DFT results

crystal & space group & system & functional & remark & result \\
\hline
Si-I & - & complex formed by an Au substitutional and a C substitutional, charge 0, spin 1/2, about Cs symmetry, nucleus: Si with 4 Si at 2.36 Å, 3.87 Å from the atom with the most spin & r2SCAN on HSE06 geometries & - & atomic spin population (Voronoi partitioning) 0.023 electrons \\
H_i near the interfaces of the Hf$_{0.5}$Zr$_{0.5}$O$_2$/SiO$_2$/Si(001) stack & - & 1.4 Å into the amorphous Hf0.5Zr0.5O2 from interface 3, the second interface of SiO2 with Hf0.5Zr0.5O2, bonded to 1 O at charge +1, bonded to 2 Hf + 1 Zr at charge -1, Fermi level at the VBM of Si, against H2 molecules & r²SCAN & one site in one model; not checked against measurements & E$_f$ (q = +1) 0.01 eV \\
Ti$_2$AlN & P6$_3$/mmc & vacancy-mediated W diffusion, replacing aluminum, with an aluminum-site vacancy as its partner & optB86b-vdW on r2SCAN geometries & not checked against measurements & solute–vacancy binding energy (positive = attractive) 0.02 eV \\
methylated amorphous SiO$_2$ with 2.8 Si-CH$_3$/nm² and 1.4 OH/nm² (model of SiOCH) & - & reaction O-H* + AlH3(NMe3) → O-AlH2(NMe3)* + H2 (AlH3(NMe3) = trihydrido(trimethylamine)aluminium), supercell area of 1.45 nm² & HSE06-D3(BJ)//r2SCAN+rVV10 & not checked against measurements; one patch of a glass that a learned potential made; the slab may have a lower form & ΔE, separated reactants → adsorbed products -1.99 eV; overall energy change of reaction from isolated reactants to isolated products -1.93 eV; gaseous product desorption energy 0.06 eV \\
amorphous In-Zn-O with In:Zn = 1:2 & - & O atom (bonded to 1 In and 3 Zn; 3.19 Å from the defect) at an O vacancy holding one H (charge +1; as H on metal; the missing O was bonded to 2 In and 2 Zn; nearest metals Zn at 1.9 Å, In at 2.1 Å, In at 2.3 Å, Zn at 2.9 Å and Zn at 3.5 Å) & LAK on r2SCAN geometries & such values missed their lab check; a learned potential made the glass & ¹⁷O quadrupole coupling constant (C_Q) 2.05 MHz \\
gas-phase reaction GaMe3(NHMe2) → GaMe3 + HNMe2 & - & - & PBE0-D3(BJ) & - & Ga-N bond distance to the departing ligand in the reactant complex 2.177 Å; Σ(Wiberg-Mayer bond orders) to the leaving ligand 0.39; relaxed force constant of the dissociating bond 73 N/m; q$_{Bader}$(leaving ligand) in the reactant 0.11 e; vertical electronic dissociation energy (unrelaxed fragments) 109 kJ mol⁻¹ \\
amorphous In-Zn-O with In:Zn = 1:3 & - & O atom (bonded to 1 In and 3 Zn; 3.66 Å from the defect) at an O vacancy holding one H (charge +1; as H on metal; the missing O was bonded to 1 In and 3 Zn; nearest metals Zn at 2.0 Å, Zn at 2.0 Å, In at 2.4 Å, Zn at 2.4 Å and Zn at 3.2 Å) & r²SCAN & not checked against measurements; a learned potential made the glass; without the cell's charged background, about 0.2 eV higher per unit of positive charge; with the core hole its sign may differ & initial-state O 1s core-level shift (CLS) from the mean O binding energy in the defect-free film 0.19 eV; initial-state ΔBE(O 1s) vs. the same atom without the defect 0.04 eV \\
NbC & Fm-3m & (111) surface, 15.5 Å slab, with a stepped cut in a cell of 6.34 × 6.34 Å at 60°, on one of the slab's two faces, for the outermost Nb atom & r²SCAN & - & QTAIM atomic charge 1.50 e; closest Nb-C contact 1.977 Å \\
Al$_2$O$_3$ (amorphous, bare surface) & - & MoO2Cl2 adsorbed on a full inhibitor layer of (dimethylamino)trimethylsilane (bound by SiMe3(NMe2) → SiC4H12N* + CH3*; 0.9 per nm²), supercell area of 1.11 nm² & optB88-vdW//r2SCAN+rVV10 & not checked against measurements; includes a rearrangement of the surface; one patch of a glass that a learned potential made & adsorption energy of the intact molecule, negative when bound -1.77 eV \\
aluminum at the Σ7 (111) twist boundary in face-centered cubic copper & - & solute on the Cu site 1.0 Å away from the interface plane, boundary area of 1.16 nm² per solute atom & r²SCAN & this method missed its lab check & E$_{seg}$ relative to a substitutional site in bulk Cu (negative if bound) -0.08 eV \\
an isolated pair of neutral B and Kr atoms & - & lowest electronic state found, the interaction energy over the bare nuclei's repulsion & scalar-relativistic r2SCAN & not checked against measurements & Coulomb screening factor for atoms 1.5 Å apart 0.00329; Coulomb screening factor for atoms 1.6 Å apart 0.00244; Coulomb screening factor for atoms 1.8 Å apart 0.00138; Coulomb screening factor for atoms 2 Å apart 0.000786; Coulomb screening factor for atoms 2.2 Å apart 0.000434; Coulomb screening factor for atoms 2.4 Å apart 0.000223 \\
InGaZnO$_4$ & P2/m & complex formed by Ga-site Al and Zn-site Mg, row-ordered Ga/Zn, charge state 0 & r²SCAN & - & QTAIM charge of a single O atom 3.3 Å away from the defect centre -1.43 e; QTAIM charge of a single Ga atom 3.5 Å away from the defect centre 1.92 e; QTAIM charge of a single O atom 3.5 Å away from the defect centre -1.37 e; QTAIM charge of a single Zn atom 3.6 Å away from the defect centre 1.33 e; mean Bader charge per atom for 2 Zn atoms lying 4.3 Å from the defect center 1.33 e \\
wurtzite AlN & - & N-site C, μ$_{tot}$(q = +1) = 2 μB, μ$_{tot}$(q = 0) = 1 μB & HSE06 & such values missed their lab check & lattice relaxation energy in charge state +1, starting from the relaxed structure of charge state 0 0.71 eV; Huang–Rhys S of the final charge state +1 after a vertical transition at the geometry of charge state 0 12; effective phonon energy ħΩ in charge state +1, along the +1/0 configuration coordinate 49 meV; lattice relaxation energy in charge state 0, starting from the relaxed structure of charge state +1 0.82 eV; Huang–Rhys S of the final charge state 0 after a vertical transition at the geometry of charge state +1 13; effective phonon energy ħΩ in charge state 0, along the +1/0 configuration coordinate 56 meV \\
bare (110)-oriented molybdenum surface & - & Cl atom (in C10H9ClHf; bonded to Hf, and to 3 Mo of the surface) of reacted HfCp2Cl2 (split into C10H9ClHf (on Mo), H (on Mo) and Cl (on Mo)), adsorbate coverage of 0.89 per nm² & PBEsol ΔSCF on r2SCAN+rVV10 geometries & its lab check passed, but had no case like this; other products may be lower & Cl 2p3/2 core-level binding energy (CLBE, Fermi-level reference, aligned to one measured peak) 199.80 eV \\
decomposition of surface-bound SiCl$_2$N(CH$_3$)$_2$ to surface-bound N(CH$_3$)$_2$ and SiCl$_2$ on silicon-terminated C54-TiSi$_2$(111) & - & - & harmonic transition-state theory on r2SCAN+rVV10//rev-vdW-DF2 & the same calculation in rev-vdW-DF2 missed its lab check on barriers & 200 °C forward rate constant, log10(k/s⁻¹) 6.2; 300 °C forward rate constant, log10(k/s⁻¹) 7.5; 400 °C forward rate constant, log10(k/s⁻¹) 8.5; 300 °C reverse rate constant per site at unit coverages, log10(k/s⁻¹) 10.2 \\
TiN(100) + 11.2 H/nm² (adsorbed on the bare surface) & - & cell area 0.71 nm² & r2SCAN+rVV10 & a rebuilt layer, which a real surface needn't reach & broken back-bond count per simulation cell 7 \\
the gas-phase ion-pair formation e⁻ + Co(allyl) → Co⁺ + allyl⁻ + e⁻ & - & - & CCSD(T)//ωB97X-D3(BJ) & not checked against measurements & thermochemical threshold at 0 K 9.09 eV \\
interstitial H in non-crystalline In-Ga oxide of metal ratio In:Ga = 1:1 & - & independent structural model 4 with 180 atoms & DD-PBE0 & a learned potential made the glass; not checked against measurements & (+1/-1) transition level below the conduction band minimum (most stable site for each charge state, hydride only for charge -1) -0.48 eV; thermodynamic (+1/-1) level measured downwards from the conduction band minimum, with the site optimized separately for each charge state 0.11 eV \\
beta-Si$_3$N$_4$ & - & N-site Ge, at the N site with 3 Si neighbors (average distance 1.73 Å), spin moment 1 μB in the +2 charge state and 0 μB in the +1 charge state & r²SCAN & one charge is never the lowest (negative U); one charge would lose its carrier to a band; such values missed their lab check & effective phonon energy ħΩ in charge state +2, along the +2/+1 configuration coordinate 50 meV; lattice relaxation energy in charge state +1, starting from the relaxed structure of charge state +2 0.78 eV; Huang–Rhys S of the final charge state +1 after a vertical transition at the geometry of charge state +2 11; effective phonon energy ħΩ in charge state +1, along the +2/+1 configuration coordinate 60 meV; PL band width W(0 K) for electron capture by the +2 state 0.59 eV \\
cubic In$_2$O$_3$ & - & complex formed by a native O interstitial and a native O interstitial, charge 0, C1 symmetry, local vibrational mode: the highest of 2, mainly a stretch of O-O & r²SCAN & its lab check passed, but had no case like this & harmonic wavenumber shift Δν̃ of the doubly ¹⁸O-labeled defect relative to the ¹⁶O/¹⁶O defect -24.8 cm⁻¹; change in harmonic vibrational wavenumber when one ¹⁶O located 1.49 Å from the defect's oxygen is replaced by ¹⁸O -26.6 cm⁻¹ \\
the gas-phase reaction cyclo[CH2CH2CH2CH2CH2CH2CHCH] → cyclo[CH2CH2CH2CH2CH2CHCHCH] + H & - & - & r2SCAN+rVV10//PBE0-D3(BJ) & not checked against measurements & Δ$_r$H(298 K) 320.2 kJ mol⁻¹ \\
the gas-phase ligand exchange Al(C2H5)3 + SiH2Cl2 → Al(C2H5)2Cl + SiH2ClCH2CH3 & - & - & transition-state theory with Eckart tunneling on ωB97M-V//ωB97X-D3(BJ) & not checked against measurements & log10 of the per-collision reaction probability at 100 °C in the high-pressure limit -13.3; log10 of the per-collision reaction probability at 200 °C in the high-pressure limit -11.9; log10 of the per-collision reaction probability at 300 °C in the high-pressure limit -10.9; log10 of the per-collision reaction probability at 400 °C in the high-pressure limit -10.2 \\
CO(ads) on (Co,Si)-terminated CoSi(100) with SiCl(ads) already present at 8.5 nm⁻² & - & A = 1.17 nm² & RPBE//rev-vdW-DF2 & the same calculation in rev-vdW-DF2 missed its lab check on clean surfaces; the layer rearranges into a higher form than its reference, and a lower one may exist; the search may have missed a lower arrangement of the layer & energy of adsorption (negative = exothermic) -0.56 eV; shift in adsorption energy vs. the clean surface (positive if weaker) 1.16 eV \\
W (110), bare & - & reaction [I]* + Hf(NMe2)4 → NMe2* + [I]Hf(NMe2)3 (Hf(NMe2)4 = tetrakis(dimethylamido)hafnium) at a full inhibitor layer of iodoethane (bound by EtI → C2H4* + I* + ½ H2; 2.7 per nm²), supercell area of 1.48 nm² & optB88-vdW//r2SCAN+rVV10 & not checked against measurements & ΔE, separated reactants → adsorbed products -0.39 eV \\
aqueous Si-O scission with F⁻ as the etching species (Si(OSiH$_3$)(OH)F-OSiH$_3$ cluster for SiO$_2$) & - & microsolvated by 3 extra waters, 1 mol/L etchant, associative route & PBE0-D3(BJ)/SMD//B3LYP-D4 & this method missed its lab check; the change with temperature is unreliable & lg(k/s⁻¹) per bond from Eyring theory at 80 °C and c(etchant) = 1 mol/L 0.8 \\
amorphous In-Ga-Zn oxide (In:Ga:Zn = 3:1:2) & - & Zn atom (bonded to 4 O at 1.95 to 2.12 Å), defect-free, quenched sample 3 & r2SCAN with semicore states & such values missed their lab check; a learned potential made the glass & zinc-67 quadrupolar coupling C_Q 36.0 MHz \\
reaction Al(acac)(CH3)2* → Al(CH3)2* + acac* on Rh(211) & - & acac: acetylacetonate & harmonic transition-state theory on optB88-vdW//rev-vdW-DF2 & the same calculation in rev-vdW-DF2 missed its lab check on barriers; only an estimate, as no saddle converged & 200 °C forward rate constant, log10(k/s⁻¹) 4.1; 300 °C forward rate constant, log10(k/s⁻¹) 5.5; 400 °C forward rate constant, log10(k/s⁻¹) 6.4; 300 °C reverse rate constant per site at unit coverages, log10(k/s⁻¹) 5.2; log10 of the reaction probability per gas-surface collision at 300 °C 0.0 \\
single Cu adatom on W(1 ML, pseudomorphic)/Ta(110) & - & - & r2SCAN+rVV10 & the added element's arrangement is assumed & shortest distance to an W atom at the most stable adsorption site 2.50 Å; adsorption height at the most stable site, measured from the clean surface's topmost atom 1.77 Å; q$_{Bader}$ at the most stable adsorption site -0.28 e; absolute Hirshfeld spin moment of the adatom at its most stable site 0.00 μB \\
amorphous Ga$_2$O$_3$ & - & Ga atom (bonded to 5 O at 1.81 to 2.25 Å), quenched, defect-free, sample ID 1 & r2SCAN with semicore states & such values missed their lab check; a learned potential made the glass & nuclear quadrupole coupling constant C_Q of ⁷¹Ga 22.4 MHz \\
atomic O adsorbed on bare WC(0001), ending in W & - & 1.14 adsorbates per nm² & r2SCAN+rVV10 & - & surface deformation energy 0.08 eV; interaction energy of adsorbate and substrate frozen in their adsorbed geometries -7.83 eV; nonlocal dispersion contribution to the adsorption energy -0.12 eV; ZPE change on adsorption 0.09 eV; maximum harmonic frequency of the adsorbate 573 cm⁻¹ \\
CO on Pt(111) & - & - & detailed balance with unit sticking on rev-vdW-DF2 & this method missed its lab check on binding energies & log10 of the desorption rate constant in s⁻¹ at 200 °C -3.7; log10 of the desorption rate constant in s⁻¹ at 300 °C -0.2; log10 of the desorption rate constant in s⁻¹ at 400 °C 2.2 \\
MgO & Fm$\bar{3}$m & under [111] uniaxial tensile stress & r²SCAN & - & lateral strain in the [1$\bar{1}$0] direction at 15% elongation -0.8 % \\